With PW91, we obtain for tetragonal Cu2Cd (space group I4/mmm) a calculated E_gap of 0.00 eV.

With HSE06@PBE, we obtain for trigonal Ga3P2As (space group P3m1) a calculated E_gap of 2.04 eV.

Calculations on inverse perovskite SnCa3O (-1.5% equibiaxial strain in (001)) with DFT-PBEsol yield a calculated E_gap of 0.00 eV.

With GLLB-SC, we obtain for zinc-blende ZnSe (space group F-43m) (+2% biaxial strain in the (001) plane, other dimensions held) a calculated E_gap of 2.09 eV. In the lab, unstrained ZnSe (zincblende, F-43m) shows a band gap of 2.7 eV (298 K).

With DFT-PBE, we obtain for monoclinic PbBiBa2O6 (space group C2/m) a calculated E_gap of 0.00 eV.

Calculations on monoclinic ordered AlTa0.5Nb0.5O4 (space group Cm) (+1.2% equibiaxial strain in (001)) with DFT-PBEsol yield a calculated E_gap of 3.65 eV.

With DFT-PBE, we obtain for Zr2Co2PSb (space group R3m) a calculated E_gap of 1.03 eV.

Calculations on orthorhombic ordered Sn0.375Si0.125Ge0.5 (space group Amm2) (under uniaxial strain of -0.8% in the [001] direction) with DFT-PBE yield a calculated E_gap of 0.00 eV.